Task: estimate the r2SCAN+rVV10 result for an orthorhombic (Pca2_1) HfO₂(001) ferroelectric capacitor with Mo(110) electrodes at zero bias (8 cation planes thick, bcc Mo strained to fit the film, abrupt single-domain model, polarization counted from cubic fluorite, with 1/2 O added and 1/2 H added for each outermost cation at its top interface, polarized away from the top interface, planes counted from the interface that the polarization points away from) (remark: not checked against measurements).
Answer: mean Bader charge per cation in cation plane 1 2.61 e, mean Bader charge per cation in cation plane 2 2.66 e, mean Bader charge per cation in cation plane 3 2.65 e, mean Bader charge per cation in cation plane 4 2.66 e, mean Bader charge per cation in cation plane 5 2.66 e and mean Bader charge per cation in cation plane 6 2.66 e

Task: estimate the r2SCAN+rVV10 result for a wurtzite AlN(0001) slab between two WSi₂(110) contacts held at equal potential (8 cation planes thick, tetragonal WSi2 strained to fit the film, abrupt single-domain model, polarized from bottom to top, with one N moved from the film's outermost layer into the electrode at the top interface, one per 75 Å², neutral cell, planes counted from the interface that the polarization points away from) (remark: not checked against measurements; an electrode reconstructed).
Answer: mean Bader charge per cation in cation plane 1 2.39 e, mean Bader charge per cation in cation plane 2 2.40 e, mean Bader charge per cation in cation plane 3 2.40 e, mean Bader charge per cation in cation plane 4 2.40 e, mean Bader charge per cation in cation plane 5 2.40 e and mean Bader charge per cation in cation plane 6 2.40 e

Task: estimate the r2SCAN+rVV10 result for a polar Pca2_1 Hf₀.₅Zr₀.₅O₂(001) slab between the O faces of two RuO₂(100) electrodes shorted together (8 cation planes thick, ordered alloy, rutile RuO2 strained to fit the film, abrupt single-domain model, polarization counted from cubic fluorite, with 1/2 H added for each outermost cation at its top interface, polarized toward the top interface, planes counted from the interface that the polarization points away from) (remark: not checked against measurements; an electrode reconstructed).
Answer: mean Bader charge per cation in cation plane 1 2.66 e, mean Bader charge per cation in cation plane 2 2.67 e, mean Bader charge per cation in cation plane 3 2.67 e, mean Bader charge per cation in cation plane 4 2.67 e, mean Bader charge per cation in cation plane 5 2.67 e and mean Bader charge per cation in cation plane 6 2.67 e

Task: estimate the r2SCAN+rVV10 result for ferroelectric orthorhombic (Pca2_1) Hf₀.₅Zr₀.₅O₂(111) sandwiched between short-circuited Pt(111) electrodes (6 cation planes thick, ordered alloy, fcc Pt strained to fit the film, abrupt single-domain model, polarization counted from cubic fluorite, with Nb in place of all the outermost cations and 1/2 O added for each outermost cation at its top interface, polarized away from the top interface, planes counted from the interface that the polarization points away from) (remark: not checked against measurements; an electrode reconstructed).
Answer: mean Bader charge per cation in cation plane 1 2.78 e, mean Bader charge per cation in cation plane 2 2.67 e, mean Bader charge per cation in cation plane 3 2.67 e, mean Bader charge per cation in cation plane 4 2.67 e, mean Bader charge per cation in cation plane 5 2.67 e and mean Bader charge per cation in cation plane 6 2.58 e

Q: What does r2SCAN+rVV10 give for WZ AlN(0001) between (0001)-oriented ruthenium plates with no voltage across them (8 cation planes thick, hcp Ru strained to fit the film, abrupt single-domain model, with 1/3 H added for each outermost cation at its top interface, polarized toward the top interface, planes counted from the interface that the polarization points away from) (remark: not checked against measurements)?
A: The mean Bader charge per cation in cation plane 1 is 2.39 e, the mean Bader charge per cation in cation plane 2 is 2.40 e, the mean Bader charge per cation in cation plane 3 is 2.40 e, the mean Bader charge per cation in cation plane 4 is 2.40 e, the mean Bader charge per cation in cation plane 5 is 2.40 e and the mean Bader charge per cation in cation plane 6 is 2.40 e.

Task: estimate the r2SCAN+rVV10 result for t-PbZr₀.₅Ti₀.₅O₃(001) (space group P4mm) between Co-terminated CoAl(001) electrodes in short circuit (17 cation planes thick, ending in PbO, ordered alloy, CsCl-type CoAl strained to fit the film, abrupt single-domain model, planes counted from the interface that the polarization points away from) (remark: not checked against measurements).
Answer: mean Bader charge per cation in cation plane 1 1.32 e, mean Bader charge per cation in cation plane 2 2.46 e, mean Bader charge per cation in cation plane 3 1.40 e, mean Bader charge per cation in cation plane 4 2.46 e, mean Bader charge per cation in cation plane 5 1.40 e and mean Bader charge per cation in cation plane 6 2.46 e